* Au2Cu3Al2 [C2/m], (001) surface, 18.9 Å film: r2SCAN+SOC E_vac − EF 4.41 eV
* Ga7AlSe5S3 [P3m1], Ge substituting for Ga (site 4 of 7), 1 in 21: rVV10 (remark: doubtful) total magnetic moment per cell 0.250 Bohr magnetons, largest local magnetic moment (spin contribution) 0.041 Bohr magnetons
* Ti₂MnSe₆ [No. 12], indium atom occupying a titanium lattice site, 1 out of 6: hybrid DFT (HSE06) (remark: doubtful: it includes the strain energy of another functional's geometry) energy of substitution 3.30 eV
* W₃Mo₂S₅Se₅ [No. 8], two-dimensional structure, 1 ML: MACE-MPA-0+D3(BJ) (machine-learned potential) enthalpy of formation -0.69 eV atom⁻¹
* A15 niobium-germanium [No. 223], gold atom occupying a germanium lattice site, 1 out of 8: DFT (PBEsol) energy of substitution 0.78 eV
* Cu4Ge2S2Te3Se [P1]: PET-OMat-S (machine-learned potential) transverse wave speed cT in a polycrystalline solid 1.997 km s⁻¹, Debye temperature ΘD from the average sound velocity 232.6 K
* CdAlSbSe [No. 160]: DFT (PBEsol) theoretical bandgap energy 0.40 eV
* Cs₂US₄ [No. 139], tantalum atom occupying a uranium lattice site, 1 out of 5: M05 largest local magnetic moment (spin contribution) 0.109 Bohr magnetons
* Zr4NbC5 [R-3m], N substituting for C (site 1 of 3), 20% N: DFT (r2SCAN) DOS within ~0.4 eV of EF 0.236 states/eV per atom
* B1 indium nitride: revM06 theoretical largest eigenvalue gap in the neighborhood of the Fermi level 2.853 eV, theoretical gap between the highest occupied and lowest unoccupied levels 2.853 eV; vs lab value: InN (phase not stated): band gap 0.7 eV (approximate, revised value)
* RbK₂I₃(11-20) [No. 164], slab thickness = 12.6 Å: HSE03 valence band maximum below the vacuum level 5.81 eV
* SrMoN₃ [No. 1], germanium atom occupying a nitrogen lattice site (site 4 of 6), 1 out of 18: HISS theoretical largest eigenvalue gap in the neighborhood of the Fermi level 1.250 eV, theoretical gap between the highest occupied and lowest unoccupied levels 1.250 eV, total magnetic moment per cell 1 Bohr magnetons, largest local magnetic moment (spin contribution) 0.430 Bohr magnetons